Relaxed structures from a DFT study of interstitial O near the interface of HfO2/SiO2 on Si0.5Ge0.5(001) strained to Si

They can include metastable forms and reference structures, such as a clean host or a free molecule. Learned potentials proposed many of the starting structures, and made any amorphous part.

A periodic cell (Ge40H4Hf33O131Si82, charge -2), relaxed in HSE06:
290
Lattice="10.8885 0 0 0 10.8885 0 1.0953 -0.3708 38.3968" pbc="T T T"
O 2.862 2.814 0.077
O 8.322 8.185 0.079
Si 9.476 9.326 0.141
Si 4.052 3.922 0.201
Si 1.991 7.123 0.254
Si 4.053 9.507 0.266
Si 1.624 1.797 0.355
Si 7.21 7.042 0.369
Si 7.492 1.857 0.462
Si 9.128 3.674 0.487
Si 0.229 8.186 1.454
Si 8.515 0.111 1.597
Si 2.871 0.161 1.553
Si 5.672 2.827 1.582
Si 3.054 5.571 1.602
Ge 5.625 8.311 1.579
Ge 0.094 2.882 1.735
Si 8.326 5.491 1.701
Ge 1.564 9.591 2.922
Si 4.289 1.465 2.956
Ge 1.584 4.293 3.022
Si 9.787 6.877 2.955
Ge 7.051 9.691 2.985
Ge 6.955 4.177 3.098
Ge 4.343 6.921 3.073
Ge 9.773 1.396 3.158
Si 2.961 2.843 4.345
Si 8.433 8.264 4.331
Si 5.629 0.129 4.39
Si 0.204 5.603 4.443
Si 2.959 8.321 4.399
Ge 0.305 0.043 4.496
Si 8.388 2.838 4.46
Ge 5.68 5.58 4.542
Ge 1.665 1.513 5.85
Ge 7.014 1.469 5.816
Ge 4.239 4.185 5.848
Si 9.755 4.218 5.824
Ge 1.606 6.957 5.808
Ge 9.724 9.601 5.835
Si 4.315 9.66 5.815
Ge 7.118 6.98 5.869
Si 3.018 0.139 7.25
Si 8.416 0.145 7.208
Si 0.213 2.858 7.204
Si 2.957 5.617 7.226
Si 5.676 8.323 7.224
Ge 5.668 2.852 7.262
Si 8.459 5.581 7.263
Ge 0.243 8.287 7.281
Si 9.756 1.503 8.596
Ge 1.602 4.231 8.585
Si 4.339 6.939 8.602
Ge 7.096 9.667 8.618
Ge 4.325 1.491 8.723
Ge 7.069 4.238 8.668
Ge 9.763 6.949 8.737
Ge 1.63 9.697 8.673
Si 11.065 0.162 10.014
Si 8.438 2.831 10.034
Si 2.97 2.949 10.035
Si 5.661 5.607 10.029
Si 3.038 8.3 10.012
Ge 5.8 0.154 10.103
Ge 11.172 5.555 10.105
Si 8.433 8.385 10.118
Ge 1.569 1.547 11.34
Si 4.335 4.264 11.445
Ge 7.061 6.947 11.428
Ge 4.417 9.624 11.447
Ge 9.713 4.219 11.477
Ge 1.68 6.99 11.465
Si 9.741 9.806 11.536
Ge 7.122 1.562 11.586
Si 3.042 0.233 12.62
Si 11.136 8.388 12.76
Ge 11.088 2.821 12.88
Si 5.708 2.987 12.87
Si 8.339 5.567 12.863
Si 3.086 5.656 12.876
Ge 5.794 8.291 12.986
Si 8.459 0.245 13.135
Ge 1.79 9.7 13.981
Si 4.387 1.451 14.089
Ge 1.685 4.226 14.129
Si 9.767 7.03 14.071
Ge 7.29 3.984 14.349
Ge 4.429 6.885 14.467
Ge 9.871 1.594 14.64
Ge 7.162 9.665 14.561
Si 11.029 5.56 15.292
Si 2.836 2.59 15.394
Si 0.745 0.282 15.472
Si 3.439 8.84 15.465
Si 5.144 10.575 15.496
Si 6.179 5.682 15.629
Si 8.421 7.943 15.818
O 9.79 4.636 15.888
O 1.81 1.44 15.957
O 7.224 6.876 16.03
H 0.882 6.307 16.335
Si 9.594 3.159 16.545
O 3.444 3.338 16.709
O 11.326 10.253 16.797
H 5.305 0.189 16.89
O 2.636 8.678 16.908
O 5.697 5.207 17.116
O 8.202 2.852 17.305
O 9.111 8.094 17.322
Si 1.46 9.417 17.745
O 10.595 3.266 17.852
Si 2.906 3.649 18.201
O 1.707 4.716 18.224
O 10.254 5.938 18.312
Si 10.047 7.523 18.537
O 0.567 8.323 18.529
Si 5.577 4.62 18.582
Si 11.063 4.582 18.699
O 2.19 10.459 18.729
O 6.244 3.19 18.829
O 2.581 2.236 18.885
Si 7.755 2.624 18.857
O 4.044 4.443 18.997
O 7.576 1.043 19.12
Si 2.12 0.899 19.632
O 6.232 5.6 19.715
O 8.645 3.294 20.006
O 9.43 7.678 20.048
O 0.573 1.151 20.063
O 6.824 9.697 20.167
O 10.993 4.472 20.305
Si 7.652 0.166 20.464
O 9.251 -0.063 20.747
O 3.04 0.638 20.922
O 3.955 8.074 21.14
Si 10.489 0.805 21.28
Si 6.2 5.157 21.271
Hf 5.853 8.527 21.398
Hf 9.631 4.119 21.625
O 5.109 4.015 21.658
Si 9.31 7.739 21.66
O 7.102 0.867 21.817
O 3.005 5.663 21.752
O 7.659 4.832 21.887
O 10.023 2.129 22.15
O 5.805 6.484 22.102
O 7.74 7.92 22.093
Si 3.049 7.235 22.189
O 1.57 7.844 22.223
O 2.689 3.087 22.395
Si 3.691 4.345 22.361
O 9.62 6.304 22.448
O 11.363 0.135 22.489
O 10.057 8.866 22.463
Hf 2.956 0.952 22.836
O 5.414 9.857 22.781
O 11.029 4.339 23.313
Hf 7.494 6.343 23.546
Hf 0.817 9.17 23.471
Hf 6.538 0.678 23.702
O 2.777 9.992 23.684
O 4.657 1.562 23.831
O 3.617 7.314 23.753
O 3.696 4.579 24.015
O 1.557 1.665 24.053
Hf 10.391 1.45 24.238
O 8.327 1.865 24.248
O 6.304 4.788 24.189
Hf 1.753 3.682 24.36
O 8.71 4.758 24.461
Hf 4.585 9.064 24.523
Hf 10.387 5.91 24.616
O 5.945 7.431 24.59
O 8.724 7.289 24.908
O 11.451 7.767 24.91
O 6.589 10.017 24.963
O 10.555 10.546 25.117
Hf 4.913 5.79 25.248
Hf 7.412 3.471 25.325
O 1.326 5.402 25.4
O 10.949 2.825 25.608
O 6.439 1.586 25.707
O 4.357 -0.12 25.815
Hf 4.424 2.094 26.015
O 2.637 2.969 26.114
O 3.38 8.455 26.126
O 5.441 3.877 26.301
Hf 1.871 7.118 26.389
O 10 5.979 26.708
O 6.668 6.178 26.701
O 3.571 5.921 26.78
Hf 6.483 -0.199 26.909
Hf 8.414 7.318 26.876
O 8.278 9.494 27.011
Hf 10.26 10.101 27.144
O 7.904 3.619 27.235
O 1.819 0.663 27.252
O 1.248 9.042 27.282
Hf 3.148 10.112 27.347
Hf 1.002 2.457 27.45
O 9.988 1.196 27.457
O 4.684 1.171 27.796
O 5.383 9.306 27.856
O 10.029 7.978 28.117
Hf 6.564 4.887 28.272
O 7.222 1.034 28.416
O 1.592 6.584 28.358
O 10.392 3.779 28.457
Hf 8.853 2.358 28.647
O 2.255 3.642 28.612
O 8.246 6.027 28.728
Hf 3.418 5.324 28.785
Hf 10.218 5.779 28.809
O 4.901 3.825 28.962
O 5.178 6.478 29.117
O 10.575 10.223 29.235
Hf 11.7 8.483 29.325
O 2.842 9.483 29.308
Hf 5.583 1.808 29.551
O 0.898 1.784 29.744
O 7.292 3.353 29.724
Hf 5.547 8.435 29.681
O 5.348 -0.262 30.21
O 3.671 1.522 30.287
O 10.942 6.951 30.4
Hf 2.306 2.952 30.538
O 7.27 8.34 30.541
O 9.206 1.741 30.557
O 2.762 5.117 30.652
Hf 10.83 0.435 30.923
Hf 3.516 10.42 30.949
O 9.552 4.481 31.144
O 0.925 9.342 31.236
O 4.388 8.521 31.288
O 5.847 2.485 31.62
Hf 7.916 3.212 31.696
O 1.907 0.83 32.014
O 1.083 3.648 32.075
Si 7.661 8.463 32.111
O 3.538 3.453 32.364
Si 10.582 4.429 32.356
O 7.077 4.908 32.409
Hf 11.1 7.84 32.436
O 9.125 7.91 32.377
O 2.386 7.221 32.588
O 7.444 9.982 32.613
O 9.875 0.075 32.66
Hf 2.497 5.197 32.769
Si 4.82 2.634 32.865
O 11.217 5.803 32.916
O 7.851 1.727 32.993
O 6.525 7.593 32.973
O 3.223 9.872 33.104
Si 8.394 0.246 33.271
O 4.197 1.186 33.284
O 4.75 5.981 33.288
Hf 4.041 7.956 33.299
Si 2.716 0.497 33.402
Si 6.404 5.967 33.385
O 9.835 3.563 33.523
O 5.412 3.341 34.214
O 11.154 8.684 34.239
O 1.908 0.799 34.73
O 2.431 5.242 34.742
O 7.2 5.901 34.816
O 8.213 0.068 34.898
Si 10.004 3.441 35.159
O 3.408 7.652 35.165
O 11.529 2.906 35.537
O 9.263 7.479 35.591
O 8.821 2.489 35.668
O 3.491 2.563 35.732
Si 5.115 2.827 35.742
O 9.605 4.917 35.681
Si 10.757 8.148 35.696
Si 8.474 6.086 35.817
Si 2.444 6.483 35.773
Si 7.805 1.247 35.923
O 6.201 1.603 35.881
Si 1.971 1.969 35.858
O 11.825 6.999 36.076
O 10.831 9.242 36.932
O 5.463 3.83 36.985
O 2.891 5.95 37.246
O 1.917 1.257 37.311
O 7.853 6.054 37.319
O 8.124 0.796 37.436
H 5.748 9.69 37.421
H 10.709 3.728 37.561
O 4.034 8.017 38.234

A periodic cell (Ge40H4Hf33O131Si82, charge +1, net moment 1 μB), relaxed in HSE06:
290
Lattice="10.8885 0 0 0 10.8885 0 1.0953 -0.3708 38.3968" pbc="T T T"
O 2.836 2.717 0.041
O 8.303 8.1 0.09
Si 9.448 9.247 0.127
Si 4.016 3.834 0.151
Si 1.955 7.032 0.221
Si 4.021 9.422 0.211
Si 1.583 1.71 0.261
Si 7.2 6.943 0.335
Si 7.464 1.784 0.419
Si 9.097 3.593 0.433
Si 0.189 8.083 1.432
Si 2.822 0.07 1.494
Si 5.629 2.727 1.541
Ge 5.588 8.209 1.52
Si 8.458 0.017 1.561
Si 3.004 5.463 1.567
Ge 0.055 2.776 1.668
Si 8.294 5.386 1.679
Si 4.239 1.359 2.899
Si 9.749 6.768 2.921
Ge 1.523 9.493 2.865
Ge 6.998 9.58 2.931
Ge 1.534 4.174 2.964
Ge 4.296 6.822 3.002
Ge 9.732 1.296 3.087
Ge 6.905 4.071 3.05
Si 5.566 0.004 4.336
Si 2.9 2.721 4.297
Si 8.368 8.144 4.285
Si 8.341 2.717 4.41
Si 0.148 5.466 4.399
Si 2.906 8.206 4.353
Ge 0.241 10.818 4.445
Ge 5.611 5.469 4.492
Ge 6.966 1.334 5.739
Ge 1.556 6.82 5.738
Ge 1.6 1.386 5.791
Ge 4.17 4.073 5.784
Si 9.703 4.076 5.772
Ge 7.048 6.856 5.813
Si 4.256 9.534 5.761
Ge 9.658 9.482 5.77
Si 2.936 -0.007 7.188
Si 8.337 0.004 7.17
Ge 5.611 2.722 7.176
Si 11.041 2.714 7.167
Si 8.377 5.423 7.185
Si 2.885 5.487 7.198
Ge 11.064 8.149 7.205
Si 5.595 8.181 7.18
Si 9.694 1.345 8.546
Ge 1.528 4.095 8.55
Ge 4.256 1.367 8.604
Ge 6.987 4.094 8.598
Si 4.263 6.804 8.576
Ge 9.682 6.791 8.616
Ge 1.558 9.536 8.604
Ge 6.994 9.527 8.568
Ge 5.652 0.014 10.036
Si 10.988 -0.033 9.958
Si 8.352 2.679 9.954
Si 2.938 2.803 9.966
Si 5.583 5.443 9.988
Ge 11.071 5.441 10.047
Si 2.938 8.153 9.988
Si 8.333 8.172 10.011
Ge 1.557 1.355 11.201
Si 4.282 4.104 11.423
Ge 9.604 4.085 11.384
Ge 1.586 6.835 11.443
Ge 6.969 6.785 11.384
Ge 4.278 9.506 11.423
Si 9.66 9.508 11.41
Ge 7.034 1.383 11.469
Ge 11.073 2.669 12.648
Si 2.896 0.095 12.68
Si 5.662 2.777 12.835
Si 8.271 5.424 12.849
Si 2.967 5.471 12.836
Si 11.011 8.172 12.804
Si 8.294 -0.111 12.881
Ge 5.671 8.157 12.904
Ge 1.561 4.016 14.05
Ge 9.812 1.215 14.084
Si 4.32 1.329 14.095
Ge 1.499 9.66 14.056
Si 9.686 6.775 14.163
Ge 7.05 4.002 14.35
Ge 4.192 6.884 14.356
Ge 7.028 9.482 14.489
Si 2.747 2.464 15.379
Si 10.927 5.211 15.374
Si 3.213 8.837 15.544
Si 5.053 10.45 15.493
Si 5.882 5.712 15.664
O 1.936 1.118 15.837
Si 8.278 7.793 15.788
Si 11.304 0.583 16.012
Si 9.377 2.565 16.011
O 9.845 4.128 15.998
O 7.064 6.752 16.086
H 0.809 5.905 16.427
O 3.039 3.301 16.732
O 8.017 2.292 16.838
H 5.305 0.053 16.876
O 10.55 1.763 16.851
O 2.566 8.632 17.048
O 11.298 10.168 16.959
O 5.132 5.384 17.061
O 8.985 8.062 17.246
Si 1.369 9.304 17.942
Si 2.555 3.373 18.282
O 10.041 5.901 18.316
Si 7.785 2.735 18.383
O 6.383 3.523 18.353
O 1.043 3.98 18.39
Si 5.26 4.663 18.496
Si 9.828 7.486 18.529
O 11.289 8.185 18.581
O 9.173 3.494 18.802
O 2.652 1.888 18.885
O 3.758 4.241 18.957
Si 10.48 4.481 18.978
O 2.041 10.222 19.082
O 7.45 1.481 19.307
O 5.886 5.611 19.645
Si 2.094 0.752 19.878
O 9.033 7.752 19.94
O 0.582 1.23 20.231
O 6.666 10.058 20.304
O 10.7 4.708 20.544
Si 7.537 0.522 20.59
O 9.134 0.24 20.756
Si 6.367 5.196 21.143
O 2.972 0.614 21.212
Si 10.389 1.013 21.384
O 7.81 4.534 21.392
Si 9.202 7.982 21.545
Hf 5.995 8.796 21.641
O 5.271 4.16 21.77
O 6.374 6.662 21.85
O 10.369 8.933 21.929
O 7.092 1.182 21.983
O 3.248 5.762 22.004
O 10.028 2.401 22.216
Hf 9.696 4.451 22.161
O 4.149 8.231 22.21
O 9.309 6.565 22.384
O 7.86 8.557 22.362
O 2.849 3.153 22.521
Si 3.885 4.374 22.536
O 1.557 7.702 22.485
O 11.028 0.267 22.672
Si 3.017 7.191 22.705
O 5.408 10.263 22.916
Hf 3.148 1.039 23.134
O 11.269 4.797 23.474
Hf 0.697 9.232 23.46
O 2.591 9.959 23.615
Hf 7.581 6.64 23.659
Hf 6.582 0.845 23.87
O 4.902 1.948 23.916
O 1.578 1.816 24.051
O 3.84 4.609 24.187
O 6.47 5.014 24.155
Hf 10.433 1.54 24.28
O 8.405 1.992 24.334
O 8.851 4.868 24.269
O 3.351 7.216 24.376
O 5.882 7.615 24.375
Hf 1.841 3.828 24.502
Hf 4.442 9.194 24.459
O 11.462 7.826 24.991
Hf 10.428 6.029 25.057
O 8.735 7.442 25.111
O 10.636 10.61 25.066
O 6.22 10.153 25.23
Hf 7.499 3.611 25.345
Hf 5.044 5.923 25.319
O 3.713 0.336 25.391
O 11.002 3.067 25.587
O 1.378 5.483 25.78
O 6.58 1.675 25.869
Hf 4.543 2.195 26.046
O 2.714 3.003 26.217
O 5.587 4.011 26.263
Hf 2.156 7.315 26.337
O 3.709 8.775 26.357
O 6.704 6.264 26.656
O 3.756 6.028 26.837
O 9.788 5.989 26.932
O 8.61 9.763 26.852
Hf 6.827 -0.252 27.09
Hf 8.305 7.577 27.109
Hf 10.528 10.424 27.115
O 1.458 0.77 27.184
O 7.989 3.75 27.241
O 1.282 9.117 27.2
Hf 3.02 10.47 27.237
O 9.933 1.452 27.37
Hf 0.938 2.707 27.481
O 4.693 0.892 27.678
O 6.513 8.809 27.889
Hf 6.513 4.913 28.223
O 9.979 7.926 28.347
O 1.938 6.892 28.393
O 7.266 1.131 28.516
O 10.39 3.907 28.531
O 2.245 3.777 28.645
Hf 8.876 2.493 28.704
O 4.911 3.666 28.791
Hf 3.378 5.463 28.813
O 8.028 6.166 28.873
Hf 9.96 5.851 29.067
O 5.22 6.385 29.173
O 2.772 9.708 29.196
O 10.624 10.32 29.197
Hf 11.723 8.504 29.298
Hf 5.6 1.874 29.525
O 0.927 1.859 29.688
O 7.299 3.457 29.737
Hf 5.779 8.319 29.714
O 5.408 10.465 29.968
O 3.739 1.495 30.23
O 11.065 6.931 30.441
Hf 2.365 2.959 30.522
O 9.27 1.862 30.597
O 2.902 5.098 30.701
O 7.389 8.202 30.703
Hf 3.615 10.352 30.84
Hf 10.898 0.477 30.905
O 9.546 4.634 31.084
O 4.42 8.466 31.22
O 0.912 9.348 31.209
O 5.863 2.48 31.572
Hf 7.935 3.225 31.719
O 1.955 0.834 31.929
O 1.075 3.676 31.984
Si 10.594 4.48 32.289
Si 7.723 8.399 32.266
O 3.518 3.377 32.386
O 7.087 4.908 32.419
O 9.179 7.839 32.537
Hf 11.167 7.849 32.453
O 9.888 0.084 32.603
O 2.407 7.203 32.586
O 7.471 9.943 32.647
Si 4.836 2.587 32.834
Hf 2.523 5.177 32.769
O 11.249 5.796 32.939
O 7.824 1.699 32.971
O 3.232 9.83 33.023
O 6.518 7.579 33.084
Si 8.42 0.236 33.245
O 4.258 1.115 33.223
Si 2.755 0.46 33.311
O 4.744 5.941 33.272
Hf 4.072 7.942 33.272
O 9.798 3.56 33.402
Si 6.391 5.93 33.416
O 5.433 3.301 34.177
O 11.205 8.69 34.261
O 1.931 0.762 34.631
O 2.447 5.192 34.739
O 7.199 5.834 34.835
O 8.275 0.049 34.872
Si 10.001 3.41 35.051
O 3.438 7.609 35.143
O 11.52 2.857 35.425
O 8.81 2.487 35.599
O 9.652 4.887 35.595
O 9.281 7.439 35.593
O 3.494 2.511 35.678
Si 5.117 2.772 35.693
Si 2.463 6.445 35.746
Si 10.776 8.114 35.687
O 6.207 1.555 35.837
Si 1.966 1.926 35.759
Si 8.506 6.033 35.781
Si 7.817 1.227 35.867
O 11.852 6.975 36.076
O 10.819 9.192 36.943
O 5.445 3.762 36.957
O 1.885 1.214 37.219
O 2.89 5.87 37.217
O 7.898 5.941 37.291
O 8.129 0.766 37.38
H 5.71 9.599 37.364
H 10.668 3.654 37.506
O 3.991 7.933 38.23

A periodic cell (Ge40H4Hf33O131Si82, charge -2), relaxed in HSE06:
290
Lattice="10.8885 0 0 0 10.8885 0 1.0953 -0.3708 38.3968" pbc="T T T"
O 8.3 8.099 0.033
Si 4.013 3.832 0.175
Si 9.444 9.247 0.151
Si 4.014 9.418 0.237
Si 1.587 1.712 0.282
Si 1.953 7.04 0.253
Si 7.459 1.784 0.45
Si 7.197 6.954 0.355
Si 9.086 3.588 0.453
Si 0.184 8.085 1.446
Si 2.816 0.07 1.506
Ge 5.582 8.207 1.537
Si 8.454 0.016 1.575
Si 5.621 2.726 1.554
Si 3.004 5.465 1.578
Ge 0.055 2.776 1.675
Si 8.288 5.393 1.684
Si 4.233 1.359 2.921
Si 9.742 6.768 2.941
Ge 1.519 9.494 2.891
Ge 1.531 4.176 2.985
Ge 4.3 6.815 3.033
Ge 6.995 9.58 2.954
Ge 9.733 1.294 3.107
Ge 6.905 4.072 3.066
Si 2.896 2.723 4.311
Si 8.367 8.146 4.301
Si 5.563 0.006 4.352
Si 8.338 2.716 4.409
Si 0.149 5.472 4.413
Si 2.904 8.202 4.356
Ge 5.614 5.463 4.507
Ge 0.235 10.815 4.457
Ge 6.961 1.345 5.759
Ge 1.596 1.385 5.806
Ge 4.166 4.07 5.809
Si 9.695 4.077 5.784
Ge 1.551 6.831 5.763
Ge 7.049 6.857 5.834
Si 4.25 9.531 5.776
Ge 9.65 9.483 5.798
Si 2.933 -0.005 7.197
Si 8.329 0.012 7.176
Ge 5.6 2.719 7.191
Si 11.032 2.711 7.172
Si 8.38 5.429 7.201
Si 2.879 5.488 7.202
Si 5.594 8.184 7.191
Ge 11.057 8.151 7.221
Si 9.686 1.346 8.562
Ge 4.248 1.359 8.633
Ge 1.52 4.087 8.552
Ge 6.981 4.099 8.608
Si 4.256 6.807 8.587
Ge 9.682 6.792 8.649
Ge 1.555 9.541 8.622
Ge 6.994 9.538 8.584
Si 10.988 -0.022 9.974
Si 8.342 2.682 9.962
Si 2.92 2.798 9.968
Ge 11.072 5.422 10.048
Si 5.575 5.451 9.993
Si 2.936 8.154 10
Si 8.338 8.197 10.019
Ge 5.641 0.003 10.051
Ge 1.554 1.353 11.24
Si 4.267 4.1 11.422
Ge 9.59 4.09 11.397
Ge 1.576 6.823 11.442
Ge 6.967 6.806 11.38
Si 9.681 9.515 11.439
Ge 7.01 1.396 11.478
Ge 4.253 9.518 11.46
Si 2.852 0.051 12.723
Ge 11.034 2.66 12.661
Si 5.649 2.818 12.835
Si 8.236 5.432 12.829
Si 2.981 5.487 12.842
Si 11.082 8.195 12.81
Si 8.305 -0.072 12.878
Ge 5.645 8.136 12.914
Ge 1.547 4.025 14.037
Si 4.305 1.336 14.07
Si 9.687 6.79 14.109
Ge 9.767 1.257 14.151
Ge 1.438 9.707 14.165
Ge 7.109 3.966 14.342
Ge 4.211 6.85 14.432
Ge 7.026 9.496 14.461
Si 10.918 5.247 15.348
Si 2.726 2.458 15.353
Si 5.035 10.436 15.448
Si 3.221 8.813 15.469
Si 5.93 5.664 15.574
Si 8.273 7.793 15.736
Si 11.247 0.576 15.916
O 1.89 1.169 15.888
Si 9.345 2.645 15.974
O 9.869 4.202 16.091
O 7.07 6.749 16.063
H 0.808 5.978 16.38
O 3.079 3.31 16.712
H 5.285 0.03 16.84
O 10.485 1.782 16.812
O 7.987 2.458 16.873
O 5.284 5.242 17.034
O 2.557 8.679 17.018
O 11.236 10.255 17.031
O 8.974 8.048 17.236
Si 1.359 9.347 17.881
Si 2.598 3.387 18.242
Si 7.842 2.756 18.43
O 1.09 3.996 18.409
O 10.065 5.919 18.365
Si 5.307 4.647 18.5
Si 9.849 7.513 18.491
O 11.299 8.217 18.576
O 6.422 3.49 18.658
O 2.688 1.914 18.897
O 9.217 3.503 18.923
O 3.791 4.254 18.953
Si 10.527 4.493 18.966
O 2.05 10.218 19.084
O 7.603 1.409 19.273
O 5.865 5.675 19.65
Si 2.103 0.756 19.826
O 9.069 7.775 19.948
O 0.593 1.244 20.219
O 6.705 10.053 20.314
Si 7.584 0.515 20.582
O 10.769 4.73 20.555
O 9.159 0.201 20.872
Si 6.368 5.203 21.114
O 2.967 0.628 21.195
Si 10.435 1.013 21.386
O 7.819 4.573 21.422
Si 9.223 7.982 21.54
Hf 6.017 8.772 21.604
O 5.285 4.162 21.77
O 6.36 6.652 21.872
O 7.084 1.208 21.953
O 3.259 5.772 22.015
O 10.356 8.945 22.006
Hf 9.728 4.461 22.114
O 10.061 2.4 22.232
O 4.171 8.241 22.259
O 9.344 6.568 22.399
O 7.862 8.529 22.359
O 2.848 3.169 22.519
Si 3.897 4.378 22.525
O 1.574 7.715 22.501
O 11.123 0.29 22.672
Si 3.031 7.196 22.719
O 5.463 10.237 22.903
Hf 3.136 1.049 23.089
O 11.28 4.8 23.482
Hf 0.723 9.249 23.474
Hf 7.594 6.614 23.637
O 2.628 9.972 23.625
Hf 6.595 0.848 23.831
O 4.9 1.927 23.893
O 1.606 1.835 24.076
O 3.86 4.602 24.186
O 6.481 4.996 24.17
Hf 10.457 1.558 24.264
O 8.423 1.986 24.333
O 8.864 4.868 24.286
O 3.361 7.207 24.392
O 5.901 7.595 24.401
Hf 4.475 9.187 24.444
Hf 1.857 3.841 24.502
Hf 10.438 6.04 25.043
O 11.476 7.84 25.006
O 8.737 7.439 25.106
O 10.651 10.626 25.065
O 6.24 10.157 25.221
Hf 7.52 3.607 25.345
Hf 5.059 5.917 25.326
O 3.734 0.337 25.421
O 11.014 3.069 25.594
O 6.587 1.679 25.85
O 1.386 5.492 25.783
Hf 4.55 2.189 26.025
O 2.73 3.016 26.227
O 5.604 4.008 26.283
Hf 2.173 7.321 26.339
O 3.726 8.777 26.356
O 6.713 6.272 26.672
O 3.768 6.025 26.844
O 8.63 9.768 26.849
O 9.801 6.001 26.928
Hf 6.849 -0.236 27.071
Hf 8.319 7.578 27.098
Hf 10.549 10.431 27.113
O 1.477 0.774 27.191
O 8.005 3.754 27.245
O 1.302 9.126 27.207
Hf 3.045 10.473 27.239
O 9.949 1.456 27.38
Hf 0.957 2.713 27.481
O 4.713 0.914 27.685
O 6.517 8.837 27.888
Hf 6.528 4.916 28.227
O 9.994 7.934 28.345
O 1.96 6.904 28.399
O 7.28 1.143 28.509
O 10.407 3.916 28.528
O 2.255 3.79 28.649
Hf 8.893 2.501 28.708
O 4.921 3.693 28.819
Hf 3.398 5.47 28.822
O 8.045 6.17 28.876
Hf 9.977 5.86 29.066
O 5.235 6.404 29.177
O 2.793 9.717 29.21
O 10.639 10.328 29.198
Hf 0.848 8.51 29.305
Hf 5.613 1.883 29.528
O 0.939 1.868 29.689
O 7.315 3.462 29.74
Hf 5.785 8.34 29.712
O 5.427 10.494 29.985
O 3.746 1.51 30.224
O 11.081 6.934 30.436
Hf 2.375 2.972 30.526
O 9.287 1.869 30.596
O 2.91 5.107 30.705
O 7.395 8.213 30.696
Hf 10.91 0.483 30.909
Hf 3.632 10.371 30.854
O 9.559 4.643 31.078
O 4.435 8.485 31.221
O 0.912 9.353 31.214
O 5.868 2.497 31.572
Hf 7.946 3.236 31.727
O 1.963 0.837 31.925
O 1.081 3.68 31.986
Si 10.599 4.485 32.292
Si 7.732 8.4 32.261
O 3.524 3.383 32.387
O 7.092 4.919 32.41
O 9.189 7.836 32.514
Hf 11.179 7.859 32.474
O 9.896 0.093 32.601
O 2.416 7.209 32.582
O 7.487 9.943 32.642
Si 4.844 2.595 32.841
Hf 2.531 5.182 32.785
O 7.826 1.694 32.946
O 11.259 5.802 32.937
O 3.232 9.834 33.023
O 6.528 7.584 33.077
O 4.266 1.111 33.192
Si 8.428 0.24 33.251
Si 2.758 0.466 33.316
O 4.753 5.949 33.265
Hf 4.076 7.947 33.287
O 9.793 3.569 33.393
Si 6.4 5.935 33.42
O 5.439 3.304 34.179
O 11.191 8.709 34.259
O 1.931 0.769 34.625
O 2.466 5.206 34.739
O 7.205 5.838 34.83
O 8.275 0.059 34.868
Si 10.001 3.417 35.06
O 3.439 7.613 35.135
O 11.524 2.861 35.397
O 3.494 2.516 35.639
O 8.799 2.491 35.565
O 9.651 4.898 35.576
O 9.277 7.446 35.563
Si 5.119 2.778 35.711
Si 10.768 8.128 35.7
O 6.205 1.551 35.816
Si 1.969 1.929 35.772
Si 8.506 6.043 35.799
Si 2.466 6.452 35.768
Si 7.817 1.231 35.884
O 11.844 6.973 36.028
O 10.827 9.194 36.944
O 5.451 3.766 36.957
O 1.888 1.216 37.213
O 2.878 5.883 37.225
O 7.894 5.95 37.289
O 8.139 0.779 37.38
H 5.704 9.593 37.382
H 10.625 3.613 37.497
O 3.987 7.933 38.208
O 3.929 2.346 38.381
